Computed values

r²SCAN gives Gd$_2$Ir$_7$ [R-3m, #166] a shear modulus of 85 GPa and an E-modulus of 227 GPa.
r²SCAN predicts that Be$_2$FeZr [R-3m, #166] (without spin polarization) has a shear modulus of 53 GPa and an E-modulus of 141 GPa.